formula	space group	case	functional	calculated E_g [eV]	observed
AlGaN3Sc	#156	+1.5% biaxial strain in the (0001) plane, other dimensions held	r2SCAN meta-GGA	1.8	-
NbV2Si	Ama2	-	HISS	0.0	-
Ir4Pd	#87	-	PBEsol+DMFT	0.0	-
HfIr2Sc2	#164	-	HSE06 hybrid DFT	0.0	-
HfPtS2Se2	#12	-	evGW@r2SCAN	1.3	-
CeH6NaOs	#216	at 8 GPa	PBEsol+SOC	0.0	-
tristrontium dibismuthide	#164	-	HSE06 hybrid DFT	0.7	-
beryllium phosphide	#194	-	GGA-PBEsol	1.1	-
AlCd	#164	2 + 2 superlattice	r2SCAN meta-GGA	0.0	-
AsB3PSb	#156	+1.6% uniaxial strain along [0001]	TASK	0.7	-
Ga3AlNAs3	Pmm2	-	HSE06 hybrid DFT	0.8	-
Ru3Ta	#194	-	WC	0.0	-
ordered Cs0.5Li0.5I	#129	-1.5% uniaxial strain along [001]	HSE06 hybrid DFT	4.8	-
AlTiZn	#187	-	optPBE-vdW	0.0	-
PtAuNi2Si2	P3m1	-	DFT-LDA	0.0	-
AlInN3Sc	#156	-1% biaxial strain in the (0001) plane	HSE06 hybrid DFT	2.8	-
scandium oxysulfide	#164	+3% biaxial strain in the (0001) plane	sX-LDA	3.1	-
Ba2Br2CaClSb	#123	-	r2SCAN meta-GGA	1.3	-
Hf2N3Ti2	#139	-	HSE06 hybrid DFT	0.0	-
Br2CdClK	#11	on the lattice of RbCdClBr2	DFT-LDA	2.6	-
barium aluminate	#40	-1% biaxial strain in the (001) plane	HSE06 hybrid DFT	5.6	unstrained BaAl2O4 (P63): band gap = 5.8 eV (approximate)
In4GeBi2S	I-42m	-	HISS	0.0	-
Mg3SSe2	Immm	at 10 GPa	DD-RSH-CAM	3.4	-
CuGaSSe	#9	-	r2SCAN meta-GGA	0.9	CuGaSSe (I-42d): optical gap = 1.92 eV (temperature not clearly stated, probably 77 K, absorption)